r²SCAN+rVV10 gives an antiparallel bilayer of CdI2-type ZnBr2 on GaSe with its upper layer shifted 5/6 of the cell's long diagonal from AbbA AcB stacking (sites lettered from the bottom, anions in capitals, strained to a common lattice, AbbA BaC is at 1/3) (remark: not checked against measurements) a ΔE vs. AbbA BaC stacking of 36.69 meV per unit cell, a vertical distance between the nearest atomic planes of adjacent layers of 3.648 Å and an electrostatic potential difference (vacuum above minus vacuum below) of 47.9 mV.